DFT results

Calculations on Y<sub>2</sub>Pt<sub>2</sub>O<sub>7</sub> (yttrium platinum oxide) [No. 227] with r²SCAN shifted to the HSE06 gap yield an E<sub>onset</sub> (direct absorption, α = 10/μm) of 4.55 eV, an optical absorption coefficient for vertical transitions at a wavelength of 589 nm of 0.00 per μm and a theoretical maximum power conversion efficiency of a 0.5 μm thick solar cell from direct absorption of 0.5 %.

Calculations on NaRaIrH6 [F-43m] with r²SCAN shifted to the HSE06 gap+SOC yield an E<sub>onset</sub> (direct absorption, α = 10/μm) of 5.41 eV, an optical absorption coefficient for vertical transitions at a wavelength of 589 nm of 0.00 per μm and a theoretical maximum power conversion efficiency of a 0.5 μm thick solar cell from direct absorption of 0.0 %.

Calculations on KTl<sub>2</sub>CrF<sub>6</sub> (potassium thallium chromium fluoride) [No. 225] with r²SCAN+U shifted to the HSE06 gap yield an E<sub>onset</sub> (direct absorption, α = 10/μm) of 6.49 eV, an optical absorption coefficient for vertical transitions at a wavelength of 589 nm of 0.00 per μm and a theoretical maximum power conversion efficiency of a 0.5 μm thick solar cell from direct absorption of 0.0 %.

With r²SCAN shifted to the HSE06 gap, we obtain for K<sub>4</sub>CuZn<sub>3</sub>F<sub>12</sub> (potassium copper zinc fluoride) [No. 229] an E<sub>onset</sub> (direct absorption, α = 10/μm) of 6.54 eV, an optical absorption coefficient for vertical transitions at a wavelength of 589 nm of 0.00 per μm and a theoretical maximum power conversion efficiency of a 0.5 μm thick solar cell from direct absorption of 0.0 %.